DFT results

La2Y3Ag3 [Immm] by DFT (r2SCAN) => La 5d partial density of states at the Fermi level per eV per La atom 1.49, La 4f partial density of states at the Fermi level per eV per La atom 0.15, Y 4d partial density of states at the Fermi level per eV per Y atom 1.30, Ag 4d partial density of states at the Fermi level per eV per Ag atom 0.088
InZnAgTi [P4mm] by DFT (r2SCAN) => Ti 3d partial density of states at the Fermi level per eV per Ti atom 0.71, Ag 4d partial density of states at the Fermi level per eV per Ag atom 0.030, Zn 3d partial density of states at the Fermi level per eV per Zn atom 0.008, In 5s partial density of states at the Fermi level per eV per In atom 0.042, In 5p partial density of states at the Fermi level per eV per In atom 0.22
SnInPd4Sc2 [R-3m] by DFT (r2SCAN) => Sc 3d partial density of states at the Fermi level per eV per Sc atom 0.63, Pd 4d partial density of states at the Fermi level per eV per Pd atom 0.24, In 5s partial density of states at the Fermi level per eV per In atom 0.044, In 5p partial density of states at the Fermi level per eV per In atom 0.67, Sn 5s partial density of states at the Fermi level per eV per Sn atom 0.046, Sn 5p partial density of states at the Fermi level per eV per Sn atom 0.39
Ti3FePd2Al3 [P-62m] by DFT (r2SCAN) => Ti 3d partial density of states at the Fermi level per eV per Ti atom 0.77, Fe 3d partial density of states at the Fermi level per eV per Fe atom 0.35, Pd 4d partial density of states at the Fermi level per eV per Pd atom 0.20, Al 3p partial density of states at the Fermi level per eV per Al atom 0.21
SnZrS2 [R-3m] by DFT (r2SCAN) => Zr 4d partial density of states at the Fermi level per eV per Zr atom 1.05, Sn 5s partial density of states at the Fermi level per eV per Sn atom 0.070, Sn 5p partial density of states at the Fermi level per eV per Sn atom 0.54, S 3p partial density of states at the Fermi level per eV per S atom 0.11
Mg17Sr2 [P63/mmc] by DFT (r2SCAN) => Sr 4d partial density of states at the Fermi level per eV per Sr atom 1.09
SnGa7In2 [Cmmm] by DFT (r2SCAN) => In 5s partial density of states at the Fermi level per eV per In atom 0.10, In 5p partial density of states at the Fermi level per eV per In atom 0.30, Ga 4s partial density of states at the Fermi level per eV per Ga atom 0.095, Ga 4p partial density of states at the Fermi level per eV per Ga atom 0.28, Sn 5s partial density of states at the Fermi level per eV per Sn atom 0.079, Sn 5p partial density of states at the Fermi level per eV per Sn atom 0.36
W7V5 [C2/m] by DFT (r2SCAN) => V 3d partial density of states at the Fermi level per eV per V atom 0.71, W 5d partial density of states at the Fermi level per eV per W atom 0.34
Zr2FeCoIr2Al2 [P-4m2] by DFT (r2SCAN) => Zr 4d partial density of states at the Fermi level per eV per Zr atom 0.14, Fe 3d partial density of states at the Fermi level per eV per Fe atom 0.12, Co 3d partial density of states at the Fermi level per eV per Co atom 0.18, Ir 5d partial density of states at the Fermi level per eV per Ir atom 0.11, Al 3p partial density of states at the Fermi level per eV per Al atom 0.11
AgSc2 [Cmcm] by DFT (r2SCAN) => Sc 3d partial density of states at the Fermi level per eV per Sc atom 1.41, Ag 4d partial density of states at the Fermi level per eV per Ag atom 0.10
Ti5Pd5Cu2 [C2/m] by DFT (r2SCAN) => Ti 3d partial density of states at the Fermi level per eV per Ti atom 0.87, Pd 4d partial density of states at the Fermi level per eV per Pd atom 0.18, Cu 3d partial density of states at the Fermi level per eV per Cu atom 0.11
Mg14InGa [P4/mmm] by DFT (r2SCAN) => In 5s partial density of states at the Fermi level per eV per In atom 0.066, In 5p partial density of states at the Fermi level per eV per In atom 0.53, Ga 4s partial density of states at the Fermi level per eV per Ga atom 0.052, Ga 4p partial density of states at the Fermi level per eV per Ga atom 0.59
RuCoTiGe [F-43m] by DFT (r2SCAN) => Ti 3d partial density of states at the Fermi level per eV per Ti atom 0.40, Co 3d partial density of states at the Fermi level per eV per Co atom 0.34, Ru 4d partial density of states at the Fermi level per eV per Ru atom 0.33, Ge 4s partial density of states at the Fermi level per eV per Ge atom 0.015, Ge 4p partial density of states at the Fermi level per eV per Ge atom 0.20
Al3CrHf2 [P63/mmc] by DFT (r2SCAN) => Hf 5d partial density of states at the Fermi level per eV per Hf atom 0.62, Cr 3d partial density of states at the Fermi level per eV per Cr atom 0.75, Al 3p partial density of states at the Fermi level per eV per Al atom 0.14
Fe5CaP3 [Cmcm] by DFT (r2SCAN) => Ca 3d partial density of states at the Fermi level per eV per Ca atom 0.18, Fe 3d partial density of states at the Fermi level per eV per Fe atom 0.54, P 3p partial density of states at the Fermi level per eV per P atom 0.12
LaPd4Ga2 [P42/mnm] by DFT (r2SCAN) => La 5d partial density of states at the Fermi level per eV per La atom 0.55, La 4f partial density of states at the Fermi level per eV per La atom 0.089, Pd 4d partial density of states at the Fermi level per eV per Pd atom 0.20, Ga 4s partial density of states at the Fermi level per eV per Ga atom 0.047, Ga 4p partial density of states at the Fermi level per eV per Ga atom 0.48